compound & case & method & remark & result \\
\hline
van der Waals bilayer of monolayer H-WTe$_2$ on polar monolayer Ga$_2$S$_3$ in the α-In$_2$Se$_3$ structure & 1×1 on 1×1 cells, the polar layer strained to fit, as the polar layer's dipole switches from away from H-WTe2 to toward it & rev-vdW-DF2 & not checked against measurements; rough, as the gap is nearly or fully closed; sensitive to the choice of valence shells & total-energy change per area, ΔE$_{tot}$/A 1.97 meV/Å^2 \\
monolayer GaSe-type AlSe on a polar α-In$_2$Se$_3$-type Ga$_2$Se$_3$ monolayer & 1×1 on 1×1 cells, the polar layer strained to fit, as the polar layer's dipole switches from away from GaSe-type AlSe to toward it & HSE06-D3(BJ) on r²SCAN+rVV10 geometries & not checked against measurements & total-energy change per area, ΔE$_{tot}$/A 1.10 meV/Å^2; variation of the out-of-plane electrostatic potential step Δφ (upper vacuum minus lower vacuum) 2.658 V \\
vertical stack of monolayer WS$_2$ (top) and polar monolayer CuGaP$_2$Se$_6$ (bottom) & 2×2-on-1×1 interface, polar layer strained to the common lattice, its dipole toward WS$_2$ relative to its dipole pointing away & rev-vdW-DF2 & not checked against measurements; sensitive to the choice of valence shells & total-energy change per area, ΔE$_{tot}$/A -1.58 meV/Å^2 \\
2D heterojunction of monolayer SnS$_2$ and polar α-In$_2$Se$_3$-structured monolayer In$_2$Te$_3$ & 2×2/√3×√3 supercell rotated by 30°, polar layer strained to match, change as the dipole flips from pointing away from SnS$_2$ to pointing toward it & r²SCAN+rVV10 & not checked against measurements; rough, as the gap is nearly or fully closed & total-energy change per area, ΔE$_{tot}$/A -0.34 meV/Å^2; variation of the out-of-plane electrostatic potential step Δφ (upper vacuum minus lower vacuum) 1.461 V; change in the valence band discontinuity ΔE$_v$ (SnS$_2$ minus polar layer) -0.441 eV; CBO change (SnS$_2$ minus polar layer) -0.479 eV; atom-averaged electrostatic potential shift, SnS$_2$ minus polar layer 0.455 V \\